PBE run on AlGaNP (R3m), Se substitutional on P, substituted fraction x = 1/7 finished: calculated energy gap between occupied and unoccupied states = 0.000 eV
LDA run on ordered In₀.₅Ga₀.₂₅Al₀.₂₅Sb (Pmm2), Ge substitutional on Sb (next to 2 Al and 2 In), substituted fraction x = 1/16 finished: calculated energy gap between occupied and unoccupied states = 0.000 eV
HSEsol run on In₂PN (P4̄m2), neutral P vacancy defect, calculated in a cell of 32 atoms (remark: doubtful: the moment doesn't fit the electron count, so bands are partly filled on this k-mesh) finished: calculated energy gap between occupied and unoccupied states = 0.000 eV, net magnetic moment of the simulation cell (spin only) = 0.503 μ_B, maximum site-projected spin moment = 0.032 μ_B
PBE+D3(BJ) run on BaCd₂CTe (P3m1) finished: calculated energy gap between occupied and unoccupied states = 0.038 eV
r²SCAN run on Hg5S3Te2 (Cm), neutral Hg vacancy (site 5 of 5), 30-atom cell finished: calculated energy gap between occupied and unoccupied states = 0.000 eV
r²SCAN run on PbSnSSe (Pmm2), neutral S vacancy defect, calculated in a cell of 32 atoms finished: calculated energy gap between occupied and unoccupied states = 0.175 eV
rev-vdW-DF2 run on chalcopyrite CuGaSe₂ (I4̄2d), Ge substitutional on Ga, substituted fraction x = 1/8 finished: calculated energy gap between occupied and unoccupied states = 0.000 eV
PW91 run on PtTe2, P substituting for Te in a sheet, 4.17% P finished: calculated energy gap between occupied and unoccupied states = 0.072 eV
SCAN run on SnGe (P3m1) finished: calculated energy gap between occupied and unoccupied states = 0.000 eV
HSE06 run on ordered W₀.₅Mo₀.₅Se₂ (P1̄), Sb substitutional on Mo, substituted fraction x = 1/4 (remark: doubtful: the step to a band edge, which was taken from another method's bands, may not hold here) finished: calculated energy gap between occupied and unoccupied states = 0.000 eV
PBE+D3(BJ) run on ordered GaTe₀.₅Se₀.₅ (P3m1), neutral Se vacancy defect (site 3 of 4), calculated in a cell of 48 atoms finished: calculated energy gap between occupied and unoccupied states = 0.195 eV
PW91 run on ordered Ga₀.₇₅Al₀.₂₅P (P3m1), Si substitutional on Ga (site 2 of 3), dopant: Si, 16.7% finished: calculated energy gap between occupied and unoccupied states = 0.000 eV